a silicon dangling bond backed by two Si and one O near the interface of SiO2 on Si0.75Ge0.25(001) biaxially strained to Si (0.7 Å into the Si0.75Ge0.25 from interface 2, total charge 0, reaction: Si-H + HF → Si-F + H2) was studied in r²SCAN + harmonic transition-state theory (remark: one path at one site in one model; an end point may not be fully relaxed; only H's modes are counted; no tunnelling; not checked against measurements), where its kinetic isotope effect on the forward rate, hydrogen over deuterium (at 125 °C) equals 3.1 and its kinetic isotope effect on the forward rate, hydrogen over deuterium (at 400 °C) equals 2.2.

Within r²SCAN + harmonic transition-state theory, the dangling bond of a carbon antisite (top-layer silicon site, bonded to three carbon atoms) near the polar-face 4H-SiC–SiO2 interface of model 4 (0.9 Å into the 4H-SiC from interface 1, the Si face, (0001), of 4H-SiC against SiO2, total charge +1, reaction: C-H + H in a bond of the channel → bare C + H2) (remark: one path at one site in one model; the bonds that change differ from those named; the reactants have a lower arrangement; only H's modes are counted; no tunnelling; the same calculation in HSE06 missed its lab check) is found to have a kinetic isotope effect on the forward rate, hydrogen over deuterium (at 125 °C) of 3.6 and a kinetic isotope effect on the forward rate, hydrogen over deuterium (at 400 °C) of 2.2.

a Si dangling bond (backed by two O and one Si) near the interface of SiO2 on Si(110) (1.4 Å into the amorphous SiO2 from interface 1, total charge 0, reaction: Si-H + H′2 → Si-H′ + HH′) was studied in r²SCAN + harmonic transition-state theory (remark: one path at one site in one model; only H's modes are counted; no tunnelling; the same calculation in HSE06 missed its lab check), where its kinetic isotope effect on the forward rate, hydrogen over deuterium (at 125 °C) equals 2.4, its kinetic isotope effect on the forward rate, hydrogen over deuterium (at 400 °C) equals 2.2, its kinetic isotope effect on the reverse rate, hydrogen over deuterium (at 125 °C) equals 1.9 and its kinetic isotope effect on the reverse rate, hydrogen over deuterium (at 400 °C) equals 2.0.